Computed values

Compound, Space group, System, Theory, Remark, Result
low quartz (SiO2), -, Ge_Si–Sn_Si pair, DFT-HSE06, the host may rearrange around Ge_Si–Sn_Si(-2); a lower state of Ge_Si–Sn_Si(-2) may be missing, complex binding energy for Ge_Si^{-} + Sn_Si^{-} ⇌ (Ge_Si-Sn_Si)^{2-} (energy released on pairing) 0.86 eV
m-HfO2, -, Sn_Hf–F_i pair, DFT-r2SCAN, Sn_Hf–F_i(+1) can rearrange into a lower defect; Sn_Hf–F_i(+1) is lower with its parts further apart; Sn_Hf–F_i can rearrange into a lower defect; F_i(+1) can rearrange into a lower defect; F_i can rearrange into a lower defect, complex binding energy for Sn_Hf^{0} + F_i^{+} ⇌ (Sn_Hf-F_i)^{+} (energy released on pairing) 0.05 eV
sapphire (Al2O3), -, Hf_Al–Hf_Al pair, PBE0, some electrons of Hf_Al–Hf_Al(-3) may be the host's own; some electrons of Hf_Al(-2) may be the host's own, complex binding energy for Hf_Al^{2-} + Hf_Al^{-} ⇌ (Hf_Al-Hf_Al)^{3-} (energy released on pairing) 1.95 eV
h-BN, "P63/mmc, no. 194", Be_B–V_B pair, DFT-HSE06, Be_B–v_B can rearrange into a lower defect; v_B can rearrange into a lower defect, complex binding energy for EF = Ev + Eg/2 (energy released on pairing) 0.02 eV
β-Ga2O3, C2/m, F on O's site next to a vacancy of Ga, DFT-HSE06, v_Ga(+2) can rearrange into a lower defect; the host may rearrange around v_Ga(+2); v_Ga can rearrange into a lower defect, complex binding energy for Fermi level at the host's own trapped hole's level (energy released on pairing) -0.77 eV
zinc-blende SiC, -, O_C–H_i pair, DFT-HSE06, -, "complex binding energy for p-type limit, EF = Ev (energy released on pairing) -0.81 eV; complex binding energy for EF = Ev + Eg/2 (energy released on pairing) 0.55 eV; complex binding energy for n-type limit, EF = Ec (energy released on pairing) 1.45 eV; complex binding energy for neutral pair from neutral constituents (energy released on pairing) 2.42 eV"
zircon-type HfSiO4, -, V_O–H_i pair, PBE0, the atom fills the vacancy, complex binding energy for V_O^{0} + H_i^{+} ⇌ (V_O-H_i)^{+} (energy released on pairing) 2.08 eV
beta-Si3N4, "P63/m, no. 176", C_Si–Ge_Si pair, PBE0, the host may rearrange around C_Si–Ge_Si(-4); some electrons of C_Si–Ge_Si(-4) may be the host's own; C_Si–Ge_Si(-4) may not be converged, complex binding energy for C_Si^{2-} + Ge_Si^{2-} ⇌ (C_Si-Ge_Si)^{4-} (energy released on pairing) -0.41 eV
cubic InP, "F-43m, no. 216", O_P–V_P pair, DFT-HSE06, the host may rearrange around O_P–v_P(0), complex binding energy for O_P^{+} + V_P^{-} ⇌ (O_P-V_P)^{0} (energy released on pairing) 0.91 eV
monoclinic InGaZnO4, "P2/m, no. 10", "Al_Zn–Sn_Ga pair, ordered mixed crystal", DFT-HSE06, -, "complex binding energy for p-type limit, EF = Ev (energy released on pairing) -0.34 eV; complex binding energy for EF = Ev + Eg/2 (energy released on pairing) -0.34 eV; complex binding energy for n-type limit, EF = Ec (energy released on pairing) -0.34 eV; complex binding energy for neutral pair from neutral constituents (energy released on pairing) -0.34 eV"
hexagonal GaN, -, Ca_Ga–Be_i pair, DFT-r2SCAN, -, complex binding energy for Ca_Ga^{-} + Be_i^{2+} ⇌ (Ca_Ga-Be_i)^{+} (energy released on pairing) 1.56 eV
m-ZrO2, -, La_Zr–F_i pair, DFT-HSE06, F_i can rearrange into a lower defect, complex binding energy for La_Zr^{-} + F_i^{-} ⇌ (La_Zr-F_i)^{2-} (energy released on pairing) 0.49 eV
monoclinic ordered Hf0.5Zr0.5O2, "Pc, no. 7", "Si_Hf–H_i pair, ordered mixed crystal", DFT-HSE06, -, complex binding energy for Fermi level at the host's own trapped hole's level (energy released on pairing) 0.06 eV; complex binding energy for EF = Ev + Eg/2 (energy released on pairing) 0.75 eV; complex binding energy for neutral pair from neutral constituents (energy released on pairing) 1.16 eV
hexagonal La2O3, "P-3m1, no. 164", Ge_La–Ge_La pair, DFT-HSE06, some electrons of Ge_La–Ge_La(-4) may be the host's own; Ge_La–Ge_La(-4) may not be converged; the host may rearrange around Ge_La–Ge_La(-4), complex binding energy for Ge_La^{3-} + Ge_La^{-} ⇌ (Ge_La-Ge_La)^{4-} (energy released on pairing) -0.05 eV
cubic ZnTe, -, N_Te–N_Te pair, DFT-r2SCAN, -, complex binding energy for N_Te^{-} + N_Te^{-} ⇌ (N_Te-N_Te)^{2-} (energy released on pairing) -0.63 eV
diamond cubic Si, "Fd-3m, no. 227", Ge_Si–Zn_Si pair, DFT-r2SCAN, -, complex binding energy for Ge_Si^{0} + Zn_Si^{0} ⇌ (Ge_Si-Zn_Si)^{0} (energy released on pairing) 0.08 eV; complex binding energy for Ge_Si^{0} + Zn_Si^{-} ⇌ (Ge_Si-Zn_Si)^{-} (energy released on pairing) 0.08 eV; complex binding energy for Ge_Si^{0} + Zn_Si^{2-} ⇌ (Ge_Si-Zn_Si)^{2-} (energy released on pairing) 0.05 eV